reaction cyclo[C(CH2CH3)(O)CHCHCHCHCH]* → PhEt* + O* on Mo(110), PhEt: ethylbenzene; rev-vdW-DF2 (remark: this method missed its lab check); activation energy (Ea) relative to the adsorbed reactant state 0.11 eV
*CHC(C)O → *CC(C)O + *H over Ru(10-15); rev-vdW-DF2 (remark: this method missed its lab check); activation energy (Ea) relative to the adsorbed reactant state 0.68 eV
the reaction IrO(CH2CHCHCH2)* → IrO* + CH2CHCHCH2* on Ir(111); r²SCAN+rVV10//rev-vdW-DF2 (remark: the same calculation in rev-vdW-DF2 missed its lab check); activation energy (Ea) relative to the adsorbed reactant state 0.56 eV
reaction C2* → 2 C* on Si-terminated hexagonal MoSi2(10-11); r²SCAN+rVV10//rev-vdW-DF2 (remark: the same calculation in rev-vdW-DF2 missed its lab check; the surface itself rearranges; a lower path, on which other bonds change too, may exist); activation energy (Ea) relative to the adsorbed reactant state 2.27 eV
reaction CN* → C* + N* on Si-terminated C49-TiSi2(021) (axes a < c < b); RPBE//rev-vdW-DF2; activation energy (Ea) relative to the adsorbed reactant state 0.71 eV
SiI2* → SiI* + I* on the Si-terminated CoSi2(111) surface; rev-vdW-DF2 (remark: this method missed its lab check); activation energy (Ea) relative to the adsorbed reactant state 0.16 eV; TS energy vs. gas-phase reactant -2.30 eV
Rh(C2H4)Cl2* → RhCl2* + C2H4* on Rh(111); optB88-vdW//rev-vdW-DF2 (remark: the same calculation in rev-vdW-DF2 missed its lab check); activation energy (Ea) relative to the adsorbed reactant state 0.40 eV
reaction Mo((CH3)3CN)2(N(CH3)2)N* → Mo((CH3)3CN)2(N(CH3)2)* + N* on Mo/N-terminated β-Mo2N(001); RPBE//rev-vdW-DF2 (remark: the program warned about an electronic state); activation energy (Ea) relative to the adsorbed reactant state 0.82 eV
dissociation of adsorbed CH2C(C)CCH into adsorbed CH2CC and adsorbed CHC on the Ru/Si-terminated (110) surface of CsCl-type RuSi; optB88-vdW//rev-vdW-DF2 (remark: the same calculation in rev-vdW-DF2 missed its lab check); activation energy (Ea) relative to the adsorbed reactant state 1.33 eV
loss of a C atom from CHC* to the Al/Rh-terminated RhAl(110) surface, leaving CH* + C*; optB88-vdW//rev-vdW-DF2 (remark: the same calculation in rev-vdW-DF2 missed its lab check); activation energy (Ea) relative to the adsorbed reactant state 2.20 eV